Simulation summary

We ran HSE06-D3(BJ)//r2SCAN+rVV10 on the reaction N2H4(g) + C2H5* → N2H3* + C2H6(g) (exchange with a surface group; the molecule's H atom bonds to the surface group's C atom, and the rest of the molecule stays on the surface) at a surface Al atom on AlN(0001) surface, elsewhere covered by H (H on three top atoms in four, a neighbouring Al bears H, 1.00 nm² cell) (remark: its k-points omit Γ, so the gap may be too wide; the surface rearranged as it relaxed) and found that its lowest unoccupied level of the slab (after the step, with any gaseous product gone, relative to vacuum) is -2.70 eV. We ran HSE06-D3(BJ)//r2SCAN+rVV10 on the reaction Ta-O-H* + TiCl4 → Ta-O-TiCl3* + HCl (next cycle's ligand exchange; following O-H* + TaCl5 → O-TaCl4* + HCl and then O-TaCl4* + H2O → O-TaCl3(OH)* + HCl and then O-TaCl3(OH)* + H2O → O-TaCl2(OH)2* + HCl and then O-TaCl2(OH)2* + H2O → O-TaCl(OH)3* + HCl and then O-TaCl(OH)3* + H2O → O-Ta(OH)4* + HCl; the grafted Ta is bonded to one O and one OH of the surface) on α-cristobalite SiO2(101) with a single-silanol density of 4.9 nm⁻² (slab area 1.63 nm² per cell) and found that its lowest unoccupied level of the slab (after the step, with any gaseous product gone, relative to vacuum) is -3.66 eV. We ran r2SCAN+rVV10 on the etch step (*Ge)GeH2Cl + H2O(g) → *GeH + GeH2Cl(OH)(g) (H2O breaking the last Ge-Ge back bond) on H/Ge(111) at a coverage of one H on every top-layer Ge atom (supercell cross-section 1.25 nm²) (remark: its k-points omit Γ, so the gap may be too wide) and found that its lowest unoccupied level of the slab (after the step, with any gaseous product gone, relative to vacuum) is -3.20 eV. When the etch step (*Si)2(*SiH)Si• + CF4(g) → (*Si)2(*SiH)SiF + CF3(g) (the dangling bond taking F from CF4) on Si(100)-(2×1):H with one H per dimer atom (supercell cross-section 1.18 nm²) is calculated with HSE06-D3(BJ)//r2SCAN+rVV10 (remark: its k-points omit Γ, so the gap may be too wide), the lowest unoccupied level of the slab (after the step, with any gaseous product gone, relative to vacuum) is -3.61 eV.